Calculated properties

GGA-PBEsol run on CuSi2P3 (Cm), Se on the P site (next to 2 Cu and 2 Si), substitution level 1/15 finished: theoretical energy gap between occupied and unoccupied states = 0.000 eV
r²SCANh run on rock-salt ZnO (Fm-3m), vanadium on the Zn site, dopant: V, 6.25% (remark: doubtful: the step to a band edge, which was taken from another method's bands, may not hold here) finished: theoretical energy gap between occupied and unoccupied states = 0.000 eV
r²SCAN run on Pb2SnSSe2 (P-3m1), Bi substituting for Sn, 1 in 4 finished: theoretical energy gap between occupied and unoccupied states = 0.000 eV
GGA-PBEsol run on Nb3Fe3SO11 (P1), middle dopant–dopant configuration (remark: not the ground state) finished: theoretical energy gap between occupied and unoccupied states = 0.030 eV